orthorhombic As4CdHg (#22) by HSE06 (remark: doubtful: it includes the strain energy of another functional's geometry) -> energy of mixing from CdAs2 and HgAs2 in the I4122 structure 4.135 meV/atom